Compound	Case	Theory	Shortest P-Si distance [Å]	Shortest P-Ti distance [Å]	Bader charge of the P solute [e]	Expansion normal to the boundary, relative to the clean one [Å]
P substituting for Ti at the (113) twin boundary in C54 TiSi2	1.4 solute atoms per nm², with a the shortest axis and c the longest	r²SCAN	2.44	2.56	-1.04	0.00